Computed values

amorphous HfO₂ surface bearing 6.7 OH groups per nm², reaction [C5H7O2]* + HfCpCl3 → Cl* + [C5H7O2]Hf(C5H5)Cl2* (HfCpCl3 = trichloro(cyclopentadienyl)hafnium) at a full inhibitor layer of acetylacetone (enol) (bound by Hacac + OH* → C5H7O2* + H2O; 3.3 per nm²), lateral cell area: 1.19 nm² | optB88-vdW//r2SCAN+rVV10 (remark: not checked against measurements; in the adsorbed product the ligand only bridges to the surface; one patch of a glass that a learned potential made) | reaction energy (from the separated reactants to the adsorbed products): -0.36 eV
methylated amorphous SiO2 (a model of SiOCH), with 2.8 Si-CH3 and 1.4 OH per nm², carrying the product of O-H* + Mo(C6H6)2 → O-Mo(C6H6)(C6H6·H)*, reaction Mo(C6H6)(C6H6·H)* + H2 → Mo(C6H6·H)(H2)* + C6H6 (with the co-reactant's H-H bond parted), lateral cell area: 1.45 nm² | r2SCAN+rVV10 (remark: not checked against measurements; a lower path may exist; one patch of a glass that a learned potential made; the slab may have a lower form) | activation barrier (from the adsorbed state): 0.78 eV | transition-state energy (relative to the separated reactants): 0.72 eV
bare Ru(0001) slab, reaction RuO4 → RuO3* + O* at a full inhibitor layer of 1-hexyne (bound by BuCCH → C6H9* + ½ H2; 6.3 per nm²), less one molecule per cell,, lateral cell area: 1.57 nm² | optB88-vdW//r2SCAN+rVV10 (remark: not checked against measurements; a structure isn't fully relaxed; from a constrained structure, not a true saddle; the inhibitors move aside, over an unknown barrier; the top may be a constrained point on the way into the layer) | transition-state energy (relative to the separated reactants): -0.53 eV | shift of the transition-state energy by the inhibitor (inhibited less uninhibited surface, each at its best site): 4.03 eV
bare W(110) slab, MoO2Br2 adsorbed on a full inhibitor layer of bis(dimethylamino)dimethylsilane (bound by SiMe2(NMe2)2 → SiC4H12N* + C2H6N*; 1.3 per nm²), less one molecule per cell,, 1.48 nm² surface unit cell, gas-phase pressure of 10 Pa | transition-state theory on r2SCAN+rVV10 (remark: not checked against measurements; with estimated vibrations) | log10 of the equilibrium fractional coverage by the intact molecule, ignoring reactions (400 °C): 0.0
clean TiN(100) surface, reaction Mo(CO)6 → Mo(CO)5* + CO* at a full inhibitor layer of 1-hexyne (bound by BuCCH → C6H9* + ½ H2; 5.6 per nm²), less one molecule per cell,, lateral cell area: 1.78 nm² | rev-vdW-DF2//r2SCAN+rVV10 (remark: not checked against measurements) | reaction energy (from the separated reactants to the adsorbed products): 0.32 eV
bare Cu(111) slab, reaction HfCp(NMe2)3 → C11H22HfN3* + H* (by C-H scission; HfCp(NMe2)3 = (cyclopentadienyl)tris(dimethylamido)hafnium) at a full inhibitor layer of octylphosphonic acid (bound by OctPO3H2 → PC8H18O3* + ½ H2; 5.4 per nm²), less one molecule per cell,, lateral cell area: 1.48 nm² | rev-vdW-DF2//r2SCAN+rVV10 (remark: not checked against measurements; a surface atom is drawn up, over an unknown barrier; from a constrained structure, not a true saddle; its electronic state is in doubt; the reference layer relaxed to a lower form) | transition-state energy (relative to the separated reactants): 4.25 eV | activation barrier (from the adsorbed state): 4.78 eV | shift of the transition-state energy by the inhibitor (inhibited less uninhibited surface, each at its best site): 4.59 eV